NH4CuCl3 (P-4m2, No. 115) by r²SCAN => ΔHf -0.7 eV per atom
Cu6Mg6Y (Immm, No. 71) by r²SCAN => ΔHf -0.1 eV per atom
Zn4Ni4Y3 (Immm, No. 71) by r²SCAN => ΔHf -0.4 eV per atom
Pt3BiSbSe2 (C2/m) by r²SCAN => ΔHf -0.4 eV per atom
C10H12FeN6O2PdS4 (P-1, No. 2) by r2SCAN+rVV10 => ΔHf -0.1 eV per atom
PuLaO2I2 (P4mm, No. 99) by r2SCAN+rVV10 => ΔHf -2.9 eV per atom
CeLa3O6 (R-3, No. 148) by r2SCAN+U => ΔHf -3.8 eV per atom
AuSr4 (I4/m, No. 87) by r²SCAN => ΔHf -0.3 eV per atom
AlRu5Sc2Si2 (P4/mbm, No. 127) by r²SCAN => ΔHf -0.8 eV per atom
AgBa3 (Cmcm, No. 63) by r²SCAN => ΔHf -0.1 eV per atom
Cs2B12I12 (R-3, No. 148) by r2SCAN+rVV10 => ΔHf -0.5 eV per atom
Y3Ag3ZrTe8 (R-3m) by r2SCAN+rVV10 => ΔHf -1.0 eV per atom
Y2AgCuO4 (P-6m2) by r²SCAN => ΔHf -2.5 eV per atom
CuSrGe (Imm2, No. 44) by r²SCAN => ΔHf -0.4 eV per atom
Sn4Cu2Pt (R-3m, No. 166) by r²SCAN => ΔHf -0.1 eV per atom
ordered Mg2.75Zn2.25Ag (Cmmm, No. 65) by r²SCAN => ΔHf -0.1 eV per atom
Mo4ThRb4O16 (C2/c, No. 15) by r²SCAN => ΔHf -2.5 eV per atom
SnZn4Ag3Sr2 (P-4m2, No. 115) by r²SCAN => ΔHf -0.3 eV per atom
CuCs2Br4 (Pnma, No. 62) by r2SCAN+U+rVV10 => ΔHf -1.4 eV per atom
InBiLi4O6 (C2, No. 5) by r²SCAN => ΔHf -1.8 eV per atom
melanothallite (Cu2OCl2) by r2SCAN+U => ΔHf -0.8 eV per atom; vs lab value: formation enthalpy = -90 kcal/mol (single crystal, 298 K)
Sn2La6AsTe3 (C2/m, No. 12) by r2SCAN+rVV10 => ΔHf -1.6 eV per atom
KCmGeS4 (P21, No. 4) by r2SCAN+rVV10 => ΔHf -1.4 eV per atom
NiV3Ti2 (R-3m, No. 166) by r²SCAN => ΔHf -0.1 eV per atom